Calculated properties

1. SrSn₂S₄ in Pnma: r2SCAN+rVV10 calculated spin-orbit-corrected direct band-gap energy 1.69 eV
2. antiperovskite K₃AuO: r2SCAN+rVV10 calculated spin-orbit-corrected direct band-gap energy 0.64 eV